Computed values

Li5CoSeO2 (P4/mmm) was studied in PBEsol, where its mean atomic volume equals 13.0 Å^3/atom.

Within PBEsol, NiGaSn2O6 (R3) is found to have a mean atomic volume of 11.3 Å^3/atom.

Sr4PBiSe (I4mm) was studied in PBE0, where its mean atomic volume equals 37.3 Å^3/atom.

AgIn2Br7 (R-3m) was studied in SevenNet-0 (machine-learned potential), where its mean atomic volume equals 30.6 Å^3/atom.

InSnCu2 (P-6m2) was studied in PBEsol, where its mean atomic volume equals 18.2 Å^3/atom.

SiN (Pnnm) (pressure: 8 GPa) was studied in HSE06, where its mean atomic volume equals 11.8 Å^3/atom.

SbP (C2/m) (at 0.5 GPa) was studied in mBEEF, where its mean atomic volume equals 27.3 Å^3/atom.

RhCo3 (P-6m2) (-0.5% uniaxial strain parallel to [0001]) was studied in PBEsol, where its mean atomic volume equals 11.4 Å^3/atom.